{"compound": "Hf6ZrAl", "space_group": "Amm2", "method": "r2SCAN", "Re(ε) at 633 nm": -6.2, "imaginary permittivity ε″ at 633 nm": 23}
{"compound": "CaMg5Sn6 intermetallic", "space_group": "Immm, No. 71", "method": "r2SCAN", "Re(ε) at 633 nm": -10, "imaginary permittivity ε″ at 633 nm": 15}